Calculated properties

TiSn3S8 (P3m1), N substituting for S (site 6 of 8), 1 in 24 / r2SCAN+D3(BJ) / net spin magnetization integrated over the cell: 1 Bohr magnetons / largest local magnetic moment (spin contribution): 0.742 Bohr magnetons
Co₂PtCu₄Al₃ (No. 156), Ni incorporated on the Cu sublattice (site 4 of 4), 1 out of 12 / DFT (PBEsol) / D(E) averaged from about 0.4 eV below to about 0.4 eV above EF: 0.798 states/eV per atom / degree of spin polarisation around EF: -37.19 % / net spin magnetization integrated over the cell: 5.476 Bohr magnetons / largest local magnetic moment (spin contribution): 1.053 Bohr magnetons
ReGaSi (No. 129), (110) facet, 4.5 Å thick / HSE06 hybrid DFT (remark: doubtful: it includes the strain energy of another functional's geometry) / specific surface energy: 2.39 J/m²
MoNi₅ (No. 189), (101̄0) facet, 7.5 Å thick / r2SCAN meta-GGA / average nearest-neighbour interatomic distance: 2.425 Å / film thickness t from the outermost nuclear positions: 6.222 Å / minimum interatomic distance: 2.381 Å
BaAgGaGe₂ (No. 119), (100) facet, 6.9 Å thick / TM (remark: doubtful: it includes the strain energy of another functional's geometry) / specific surface energy: 0.85 J/m²
YCuBC (No. 129), Co incorporated on the Cu sublattice, 1 out of 8 / DFT-LDA (remark: doubtful: it includes the strain energy of another functional's geometry) / ΔE_sub: -0.41 eV
Ti₃VO₆ (No. 146) / SevenNet-l3i5 (machine-learned potential) / polycrystalline transverse sound velocity: 2.976 km/s / θD^el: 455.6 K
lead cyanamide (No. 62), nanosheet, 1-layer slab / HSE06 hybrid DFT / IP: 4.96 eV
Y₄Si₅Ge (No. 12) / r2SCAN meta-GGA / D(E) averaged from about 0.4 eV below to about 0.4 eV above EF: 0.295 states/eV per atom / mixing energy relative to Y₂Ge₃ and Y₂Si₃ in the Immm structure: 3.771 meV atom⁻¹
TaZn₂Ga₄ (No. 139), neutral Ta monovacancy, 28 atoms/cell / r2SCAN meta-GGA / D(E) averaged from about 0.4 eV below to about 0.4 eV above EF: 0.206 states/eV per atom
Mn4Co3Ni (P4/mmm), neutral Ni-on-Mn antisite (next to 4 Co and 4 Ni), 32-atom cell / r2SCAN meta-GGA / D(E) averaged from about 0.4 eV below to about 0.4 eV above EF: 0.659 states/eV per atom / degree of spin polarisation around EF: 45.08 % / net spin magnetization integrated over the cell: 67.32 Bohr magnetons / largest local magnetic moment (spin contribution): 3.488 Bohr magnetons
TaNb₄W₅ (No. 123), neutral Nb-on-W antisite defect (site 2 of 3), 40 atoms/cell / r2SCAN meta-GGA / D(E) averaged from about 0.4 eV below to about 0.4 eV above EF: 0.749 states/eV per atom